compound, space group, functional, remark, result
monoclinic Sc₂STeSe, "P2/m, monoclinic", r2SCAN, doubtful: it includes the strain energy of another functional's geometry, formation energy -1.80 eV per atom
orthorhombic ordered Cd₀.₆Zn₀.₄Se₀.₄Te₀.₆, "Imm2, orthorhombic", rev-vdW-DF2+U, -, calculated band gap E_g 0.49 eV